Computed values

Compound, Theory, Remark, Thermodynamic threshold energy at 0 K [eV]
I⁻ formation from gas-phase GaI by electron attachment with loss of atomic Ga, B2GP-PLYP-D3(BJ)//ωB97X-D3(BJ), not checked against measurements, 0.60